[r2SCAN+rVV10] Si₀.₅Ge₀.₅(100) (2×1) reconstruction with one H on each atom of the dimers, etch step (*Ge)(*GeH)(*Si)SiH + HF(g) → (*Ge)(*GeH)(*Si)SiF + H2(g) (HF replacing H), one Si at the site coordinated before the step to H at 1.49 Å, Si at 2.36 Å and Ge at 2.40 and 2.45 Å, 1.22 nm² simulation cell (remark: this method missed its lab check on barriers; one random arrangement of the alloy): activation barrier relative to the adsorbed state = 1.31 eV, transition state energy with respect to the separated reactants = 1.07 eV, energy barrier of the back reaction from the adsorbed products = 2.15 eV, overall activation barrier including product desorption (maximum energy increase from any state to a subsequent one) = 1.31 eV